monoclinic BaV₃O₈ in P2₁/m
functional: PBEsol+DMFT
largest local d moment surviving at long times in the paramagnet: 0.919 μ_B
largest equal-time local magnetic moment of any d shell: 1.594 μ_B

paratellurite (tellurium dioxide), Cu at the Te position, substituted fraction x = 1/16
functional: PBEsol+DMFT
largest local d moment surviving at long times in the paramagnet: 0.022 μ_B
largest equal-time local magnetic moment of any d shell: 0.393 μ_B

rhombohedral Tl₂MnSnCl₆ in R3̄
functional: PBEsol+DMFT
remark: not the ground state
largest local d moment surviving at long times in the paramagnet: 4.825 μ_B
largest equal-time local magnetic moment of any d shell: 4.843 μ_B

Nb2AlC MAX phase in P63/mmc
functional: PBEsol+DMFT
largest local d moment surviving at long times in the paramagnet: 0.068 μ_B
largest equal-time local magnetic moment of any d shell: 1.696 μ_B

monoclinic CrPS₃Te in C2/m, 2D sheet, N = 2 layers
functional: PBEsol+DMFT
largest local d moment surviving at long times in the paramagnet: 3.176 μ_B
largest equal-time local magnetic moment of any d shell: 3.389 μ_B

triclinic ordered CuSn₀.₅Si₀.₅F₆ in P1̄
functional: PBEsol+DMFT
largest local d moment surviving at long times in the paramagnet: 0.970 μ_B
largest equal-time local magnetic moment of any d shell: 0.987 μ_B

La2Cu3MnGe4 in C222
functional: PBEsol+DMFT
largest local d moment surviving at long times in the paramagnet: 3.422 μ_B
largest equal-time local magnetic moment of any d shell: 3.593 μ_B

rhombohedral ordered Mn₃Si₁.₅Ge₀.₅ in R3m
functional: PBEsol+DMFT
largest local d moment surviving at long times in the paramagnet: 1.877 μ_B
largest equal-time local magnetic moment of any d shell: 2.613 μ_B

CoAg3Cu2 in C2/m, (100) surface, 4.1 Å film
functional: PBEsol+DMFT
largest local d moment surviving at long times in the paramagnet: 1.557 μ_B
largest equal-time local magnetic moment of any d shell: 1.793 μ_B
quasiparticle mass renormalisation: 5.315

tetragonal FeCu₄Se₄ in I4̄2m
functional: PBEsol+DMFT
remark: doubtful: differences from other cells or methods may come from unequal k-meshes, smearings or other settings
largest local d moment surviving at long times in the paramagnet: 2.812 μ_B
largest equal-time local magnetic moment of any d shell: 2.974 μ_B

rhombohedral Sc₄Rh₂Ga(0001) slab in R3̄m, thickness t = 7.3 Å
functional: PBEsol+DMFT
largest local d moment surviving at long times in the paramagnet: 0.030 μ_B
largest equal-time local magnetic moment of any d shell: 1.187 μ_B
quasiparticle mass renormalisation: 1.014

tetragonal Mn₂Au₃Al in P4mm
functional: PBEsol+DMFT
largest local d moment surviving at long times in the paramagnet: 3.857 μ_B
largest equal-time local magnetic moment of any d shell: 3.941 μ_B

monoclinic MnSe₂O₅(001) slab in C2/c, thickness t = 7.6 Å
functional: PBEsol+DMFT
largest local d moment surviving at long times in the paramagnet: 4.861 μ_B
largest equal-time local magnetic moment of any d shell: 4.875 μ_B

NbTe2 in P63/mmc, sheet, 1 layer
functional: PBEsol+DMFT
largest local d moment surviving at long times in the paramagnet: 0.305 μ_B
largest equal-time local magnetic moment of any d shell: 1.778 μ_B
quasiparticle mass renormalisation: 1.199

rhombohedral MgSc₂MoO₆ in R3, Sb at the Mg position, substituted fraction x = 1/4
functional: PBEsol+DMFT
largest local d moment surviving at long times in the paramagnet: 2.616 μ_B
largest equal-time local magnetic moment of any d shell: 2.829 μ_B

tetragonal Fe₆Co₂N(101) slab in I4/mmm, thickness t = 4.1 Å
functional: PBEsol+DMFT
largest local d moment surviving at long times in the paramagnet: 2.585 μ_B
largest equal-time local magnetic moment of any d shell: 2.797 μ_B

ε-Fe₅Al₈, In at the Al position (11-fold site), substituted fraction x = 1/16
functional: PBEsol+DMFT
largest local d moment surviving at long times in the paramagnet: 1.590 μ_B
largest equal-time local magnetic moment of any d shell: 2.180 μ_B

tetragonal Mn₂Ge in I4/mmm
functional: PBEsol+DMFT
largest local d moment surviving at long times in the paramagnet: 2.035 μ_B
largest equal-time local magnetic moment of any d shell: 2.712 μ_B

Mg4FePt5Pd4 in Cm, middle pair
functional: PBEsol+DMFT
largest local d moment surviving at long times in the paramagnet: 2.765 μ_B
largest equal-time local magnetic moment of any d shell: 2.897 μ_B

ScPd5Te in P4/mmm, S substituting for Te, 1 in 4
functional: PBEsol+DMFT
largest local d moment surviving at long times in the paramagnet: 0.029 μ_B
largest equal-time local magnetic moment of any d shell: 0.688 μ_B

orthorhombic Y₂Cr₃FeCo₂C₂ in Fmmm
functional: PBEsol+DMFT
remark: not the ground state
largest local d moment surviving at long times in the paramagnet: 1.604 μ_B
largest equal-time local magnetic moment of any d shell: 2.418 μ_B

Y2TiInN in P4/mmm
functional: PBEsol+DMFT
largest local d moment surviving at long times in the paramagnet: 0.798 μ_B
largest equal-time local magnetic moment of any d shell: 1.659 μ_B

cubic LaCo₂ in Fd3̄m, Ni at the Co position, substituted fraction x = 1/16
functional: PBEsol+DMFT
largest local d moment surviving at long times in the paramagnet: 0.377 μ_B
largest equal-time local magnetic moment of any d shell: 1.493 μ_B

tetragonal manganese aluminum (MnAl) in P4/mmm, Bi at the Mn position, doped with 25% bismuth
functional: PBEsol+DMFT
largest local d moment surviving at long times in the paramagnet: 2.775 μ_B
largest equal-time local magnetic moment of any d shell: 3.131 μ_B